First-principles data

r²SCAN gives tetragonal TiGeSb in #129 a density of 7.09 g/cm³, an energy above competing phases of -3 meV/atom and a states at Fermi level of 0.41 per eV per atom.
r²SCAN gives wurtzite AlN in P63mc a density of 3.28 g/cm³, an energy above competing phases of -1634 meV/atom and a cohesive energy of 5.83 eV/atom. In experiments on it, the density is 3.26 g/cm³ (2H) and the cohesive energy is 5.835 eV per atom (wurtzite).